Calculated properties

We ran optB86b-vdW on a stack of MoSe2, MoSe2 and WSe2 (bottom to top) in AbA BcB CaC stacking (atomic planes listed from the bottom, A/B/C for anions, layers strained to share one in-plane unit cell) (remark: not checked against measurements) and found that its Ev vs. top-surface vacuum level is -5.214 eV and its E_CBM w.r.t. the vacuum above the top surface is -4.178 eV.
When an AbC BcA-stacked parallel SnS2-on-HfS2 heterobilayer (atomic planes listed from the bottom, A/B/C for anions, layers strained to share one in-plane unit cell) is calculated with rev-vdW-DF2 (remark: not checked against measurements), the Ev vs. top-surface vacuum level is -6.645 eV and the E_CBM w.r.t. the vacuum above the top surface is -5.527 eV.
When a 5-layer stack of WS2 in AbA BcB CaC BcB CbC stacking (site letters run upward through the stack, cations lowercase and anions uppercase) is calculated with optB86b-vdW (remark: not checked against measurements), the Ev vs. top-surface vacuum level is -5.306 eV and the E_CBM w.r.t. the vacuum above the top surface is -4.205 eV.
We ran rev-vdW-DF2 on monolayer HfSe2 on a polar monolayer of α-In2Se3-type Ga2Se3 (1×1 on 1×1 cells, the polar layer strained to fit, the polar layer's dipole towards HfSe2, which lies on its fourfold side) (remark: not checked against measurements; rough, as the gap is nearly or fully closed) and found that its Ev vs. top-surface vacuum level is -5.199 eV and its E_CBM w.r.t. the vacuum above the top surface is -5.202 eV.
When an antiparallel-stacked PtSe2 bilayer in the AbC AcB configuration (vertical pressure Pz = 4 GPa, site labels in bottom-up order, uppercase anions) is calculated with r2SCAN+rVV10 (remark: not checked against measurements), the highest valence-band energy minus the top-side vacuum energy, at 0.21 of the way from the Γ point to the K point is -5.107 eV, the fraction of the VBM probability density in layer 1 from the bottom is 53 %, the fraction of the VBM probability density in layer 2 from the bottom is 47 %, the E_CBM − E_vac(top) at 0.50 of the way from Γ to M is -4.525 eV, the CBM weight on layer 1 from the bottom is 46 % and the CBM weight on layer 2 from the bottom is 55 %.
When a bilayer of α-In2Se3 (fourfold side down) in AbBcA BcCaB stacking (sites lettered from the bottom, anions in capitals) is calculated with rev-vdW-DF2 with spin-orbit coupling (remark: not checked against measurements; rough, as the gap is nearly or fully closed; a layer's own planes slip at some shifts, so it may keep its form only by symmetry), the valence band maximum at 0.30 of the way from Γ to M relative to the upper vacuum level is -6.457 eV, the fraction of the VBM probability density in layer 1 from the bottom is 0.00 %, the fraction of the VBM probability density in layer 2 from the bottom is 100 %, the E_CBM at wave vector 0.04 × ΓK w.r.t. the vacuum above the top surface is -6.439 eV, the CBM weight on layer 1 from the bottom is 3 % and the CBM weight on layer 2 from the bottom is 97 %.
When an α-In2Se3-structured In2S3 single layer (under -4% biaxial strain, relaxed from a polar initial structure, fourfold-coordinated metal at the bottom and sixfold-coordinated metal on top) is calculated with r2SCAN+rVV10 (remark: not checked against measurements; another form is lower than the polar one), the Γ-point valence band edge referenced to the upper vacuum level is -7.126 eV and the conduction band minimum at Γ relative to the top vacuum level is -5.519 eV.
We ran HSE06 on r2SCAN+rVV10 geometries on an antiparallel-stacked SnS2 bilayer in the AbC AcB configuration (biaxially strained by -2%, stacking written from the bottom layer up, anion sites capitalized) (remark: not checked against measurements) and found that its valence band maximum at 0.27 of the way from Γ to M relative to the upper vacuum level is -7.202 eV, its fraction of the VBM probability density in layer 1 from the bottom is 52 %, its fraction of the VBM probability density in layer 2 from the bottom is 48 %, its CBM at M vs. vacuum (top surface) is -4.924 eV, its CBM weight on layer 1 from the bottom is 42 % and its CBM weight on layer 2 from the bottom is 57 %.
When a bilayer of GaSe-type Ga2SSe (Se-Ga-Ga-S from the bottom) on H-MoTe2 in AbA BccB stacking (atomic planes listed from the bottom, A/B/C for anions, layers strained to share one in-plane unit cell) is calculated with DFT-LDA (remark: not checked against measurements), the Ev vs. top-surface vacuum level is -5.456 eV and the E_CBM w.r.t. the vacuum above the top surface is -4.378 eV.
We ran r2SCAN+rVV10 on an AbA-CaC-stacked bilayer of Janus H-MoSTe (Te-Mo-S, bottom to top) on WSe2 (atomic planes listed from the bottom, A/B/C for anions, layers strained to share one in-plane unit cell) (remark: not checked against measurements) and found that its Γ-point valence band edge referenced to the upper vacuum level is -6.124 eV, its fraction of the VBM probability density in layer 1 from the bottom is 2 %, its fraction of the VBM probability density in layer 2 from the bottom is 98 %, its conduction band edge at K with respect to the vacuum level above the slab is -5.193 eV, its CBM weight on layer 1 from the bottom is 100 % and its CBM weight on layer 2 from the bottom is 0.00 %.
When few-layer MoS2 (N = 4) with AbA BaB AbA BaB stacking order (site letters run upward through the stack, cations lowercase and anions uppercase) is calculated with r2SCAN+rVV10 (remark: not checked against measurements), the Γ-point valence band edge referenced to the upper vacuum level is -5.558 eV, the fraction of the VBM probability density in layer 1 from the bottom is 10 %, the fraction of the VBM probability density in layer 2 from the bottom is 40 %, the fraction of the VBM probability density in layer 3 from the bottom is 40 %, the fraction of the VBM probability density in layer 4 from the bottom is 10 % and the E_CBM at wave vector 0.53 × ΓK w.r.t. the vacuum above the top surface is -4.407 eV.
When a bilayer of GaSe-type In2SSe (S-In-In-Se from the bottom) on InSe in AbbA CaaC stacking (atomic planes listed from the bottom, A/B/C for anions, layers strained to share one in-plane unit cell) is calculated with rev-vdW-DF2 with spin-orbit coupling (remark: not checked against measurements), the highest valence-band energy minus the top-side vacuum energy, at 0.15 of the way from the Γ point to the K point is -5.798 eV, the fraction of the VBM probability density in layer 1 from the bottom is 57 %, the fraction of the VBM probability density in layer 2 from the bottom is 43 %, the conduction band minimum at Γ relative to the top vacuum level is -4.820 eV, the CBM weight on layer 1 from the bottom is 31 % and the CBM weight on layer 2 from the bottom is 69 %.